compound & space group & case & method & remark & result \\
\hline
MgZnO2 & Pmc21 & - & r2SCAN+rVV10 & doubtful: it includes the strain energy of another functional's geometry & formation energy -2.33 eV per atom \\
EuZn2Sb2 & P-3m1 & under 6 GPa & PBE & doubtful & density of states within about 0.2 eV of the Fermi level 0.383 states/eV per atom; spin polarisation near the Fermi level 77.07 % \\